First-principles data

r²SCAN predicts that Co₂Sn₃Te₃ in No. 148 has an energy spacing of the two uppermost valence bands of 0.38 eV.
r²SCAN gives AlBa₂LiO₄ in No. 11 an energy spacing of the two uppermost valence bands of 0.07 eV.
r²SCAN+rVV10 predicts that As₂Ca₂OSr₂ in No. 139 has an energy spacing of the two uppermost valence bands of 0.00 eV.
r²SCAN predicts that zirconium monosulfide in No. 109 has an energy spacing of the two uppermost valence bands of 1.51 eV.
r²SCAN gives TlScF4 in C2/c an energy spacing of the two uppermost valence bands of 0.87 eV.
r²SCAN+rVV10 gives C10H10ClNO3 in P21 an energy spacing of the two uppermost valence bands of 0.18 eV.
r²SCAN+rVV10 predicts that CsTlPb2Br6 in R3 has an energy spacing of the two uppermost valence bands of 0.83 eV.
r²SCAN predicts that Sr3CaNb2O9 in P21/c has an energy spacing of the two uppermost valence bands of 0.00 eV.
r²SCAN+rVV10 gives C₈H₁₈Br₄Si₂ in No. 2 an energy spacing of the two uppermost valence bands of 0.74 eV.
r²SCAN gives K2Cd(N3)4 in C2/m an energy spacing of the two uppermost valence bands of 0.09 eV.
r²SCAN predicts that erbium oxysulfide in No. 164 has an energy spacing of the two uppermost valence bands of 0.00 eV.
r²SCAN+rVV10 predicts that C₁₂H₁₀BrN₃O₂S in No. 2 has an energy spacing of the two uppermost valence bands of 0.20 eV.
r²SCAN+rVV10 predicts that SrMg2Bi2 in I4/mmm has an energy spacing of the two uppermost valence bands of 0.67 eV.
r²SCAN predicts that bismuth pyrostannate in No. 9 has an energy spacing of the two uppermost valence bands of 0.00 eV.
r²SCAN+rVV10 predicts that CdFSTl in No. 166 has an energy spacing of the two uppermost valence bands of 0.55 eV.
r²SCAN predicts that ordered Rb₁.₅K₀.₅ZnSn in No. 6 has an energy spacing of the two uppermost valence bands of 0.54 eV.